Calculated properties

* CaCl2 (calcium chloride), slab model of the (101) surface, about 14 Å thick, with Br for the outermost Cl: DFT-PBEsol electron affinity 2.4 eV
* ScPo (P6_3/mmc): r2SCAN+D3(BJ) theoretical electronic band gap 0.0 eV